DFT results

HSE predicts that the silicon-oxygen pair (Si_{B}–O_{N}) in h-BN (P63/mmc, no. 194) (at the measured lattice, charge +1, spin 1/2, about Cs symmetry, nucleus: B with 3 N at 1.44 to 1.45 Å, 3.21 Å from the atom with the most spin, mean of 2 alike) (remark: in a test radical the isotropic part was over 25% off the all-electron value) has an A(¹¹B) principal value (smallest in magnitude) of 0.44 MHz, a middle ¹¹B hyperfine tensor eigenvalue (ordered by magnitude) of -2.28 MHz, a ¹¹B principal hyperfine component A_zz (largest in magnitude) of -3.35 MHz and a core polarisation term of the ¹¹B isotropic HFCC of -0.17 MHz.